DFT results

Mo2Zn9Al3 in P-3m1 by SOGGA => density of states within about 0.4 eV of the Fermi energy 0.274 states/eV per atom
Pt4Se5Te5Ti in No. 156 by DFT-LDA => density of states within about 0.4 eV of the Fermi energy 0.432 states/eV per atom, maximum local spin moment 0.001 μ_B